Calculated properties

Within GGA-PBE, CsSrBr3 [#62] is found to have a calculated electronic band gap of 4.7 eV. Within revPBE, diamond cubic Si [#227] is found to have a calculated electronic band gap of 0.7 eV. In the lab, it shows a band gap of 1.1 eV (bulk). In2Ga3YN6 [#156] (under biaxial strain of +1.5% in the (0001) plane) was studied in HSE06@PBE, where its calculated electronic band gap equals 1.5 eV. Within HSE06@PBE, beta-quartz SiO2 (under biaxial strain of +1% in the (11-20) plane) is found to have a calculated electronic band gap of 7.5 eV. In the lab, unstrained SiO2 (hexagonal, P3121) shows a band gap of 8.9 eV (direct). Within GW (G0W0 from LDA), rock salt CsBr [#225] (under biaxial strain of -4.5% in the (001) plane) is found to have a calculated electronic band gap of 6.6 eV. Experimentally, unstrained CsBr (Pm-3m) has a band gap of 7.3 eV. Within HSEsol, CuInCl4 [P2/m] is found to have a calculated electronic band gap of 2.0 eV. ordered Hf0.5Zr0.5O2 [#115] (under 3 GPa) was studied in GGA-PBE, where its calculated electronic band gap equals 4.3 eV. Within GW (G0W0 from PBE), RbPF6 [#148] is found to have a calculated electronic band gap of 12.2 eV.